Simulation summary

## SnSi2O6 [C222, no. 21], +3% (001) biaxial strain
HSE06@PBE results
calculated smallest direct gap: 5.148 eV

## YPbPTe [P4/mmm, no. 123]
PBE results
bulk modulus: 59 GPa